Simulation summary

[DFT-PBEsol] Y-Ir-Ag-In compound Y3Ir2AgIn3 (P-62m), at 4 GPa: density of states within about 0.2 eV of the Fermi level = 0.629 states/eV per atom
[DFT-PBEsol] Ni-Pd-Cu-In compound Ni2Pd4Cu3In3 (P3m1), at 6 GPa: volume = 13.9 Å³ per atom
[DFT-r2SCAN] Pb4GeSi7 (P3m1): formation energy = 0.34 eV per atom
[MACE-MPA-0 (machine-learned potential)] lead metaantimonate (PbSb2O6) (Pmma): lowest optical phonon at the zone centre (negative if imaginary) = -61.23 cm⁻¹